Computed values

At the PET-OMat-S (machine-learned potential) level, tetragonal magnesium calcium telluride MgCaTe2 (P4/mmm, No. 123) shows a VRH shear modulus G of 25.38 GPa, an E_Hill of 63.26 GPa, an elastic stiffness coefficient c11 of 74.59 GPa, an elastic stiffness coefficient c12 of 30.81 GPa, an elastic stiffness coefficient c13 of 19.25 GPa and an elastic stiffness coefficient c33 of 86.34 GPa.
According to MACE-MPA-0 (machine-learned potential), tetragonal sodium magnesium gallium oxide NaMg2GaO4 (I-42m, No. 121) has a VRH shear modulus G of 36.19 GPa, an E_Hill of 96.00 GPa, an elastic stiffness coefficient c11 of 142.7 GPa, an elastic stiffness coefficient c12 of 69.81 GPa, an elastic stiffness coefficient c13 of 83.88 GPa and an elastic stiffness coefficient c33 of 91.76 GPa.
According to PET-OMat-S (machine-learned potential), tetragonal Ti2Pd2Cu2InAl (P-4m2, No. 115) has a VRH shear modulus G of 40.82 GPa, an E_Hill of 111.1 GPa, an elastic stiffness coefficient c11 of 214.9 GPa, an elastic stiffness coefficient c12 of 59.83 GPa, an elastic stiffness coefficient c13 of 123.0 GPa and an elastic stiffness coefficient c33 of 153.6 GPa.
At the PBEsol level, monoclinic InAl2AsPSb (C2, No. 5) shows a VRH shear modulus G of 31.69 GPa, an E_Hill of 81.57 GPa, a highest Γ-point phonon frequency of the simulation cell of 386.3 1/cm, an enthalpy of mixing ΔH_mix from the Imm2 end members InAl2P2Sb and InAl2As2Sb of 0.194 meV/atom, a Poisson's ratio νH in the Hill approximation of 0.287 and a hardness (Vickers, empirical estimate) of 4.785 GPa.
According to Stillinger-Weber (force field), monoclinic zinc mercury selenide ZnHg3Se4 (Cm, No. 8) has a VRH shear modulus G of 21.07 GPa, an E_Hill of 56.12 GPa, a highest Γ-point phonon frequency of the simulation cell of 299.7 1/cm, an enthalpy of mixing ΔH_mix from the P63mc end members ZnSe and HgSe of 12.55 meV/atom, a Poisson's ratio νH in the Hill approximation of 0.332 and a longitudinal acoustic velocity (polycrystalline average) of 3.310 km s⁻¹.
At the MACE-MPA-0 (machine-learned potential) level, BeAg2SnTe2Se2 (C2) shows a VRH shear modulus G of 14.23 GPa, an E_Hill of 38.42 GPa, a highest Γ-point phonon frequency of the simulation cell of 440.3 1/cm, an enthalpy of mixing ΔH_mix from the I-4 end members BeAg2SnSe4 and BeAg2SnTe4 of 14.59 meV/atom, a Poisson's ratio νH in the Hill approximation of 0.350 and a longitudinal acoustic velocity (polycrystalline average) of 3.304 km s⁻¹.
At the PET-OMat-S (machine-learned potential) level, Pt3Sn2Pb (R32) shows a VRH shear modulus G of 28.24 GPa, an E_Hill of 77.65 GPa, an elastic stiffness coefficient c11 of 122.5 GPa, an elastic stiffness coefficient c12 of 96.76 GPa, an elastic stiffness coefficient c13 of 68.05 GPa and an elastic stiffness coefficient c33 of 238.7 GPa.
According to PET-OMAD-S (machine-learned potential), tetragonal molybdenum zinc antimonide MoZnSb (I4mm, No. 107) has a VRH shear modulus G of 79.86 GPa, an E_Hill of 201.9 GPa, an elastic stiffness coefficient c11 of 208.8 GPa, an elastic stiffness coefficient c12 of 125.7 GPa, an elastic stiffness coefficient c13 of 92.33 GPa and an elastic stiffness coefficient c33 of 245.4 GPa.